Simulation summary

formula	space group	theory	bulk resistivity at room temperature [uOhm cm]
In₈Mg₃Sr₃	Immm, #71	r²SCAN	34.0
CuGdAs₂	P4/nmm, #129	PBEsol	24.0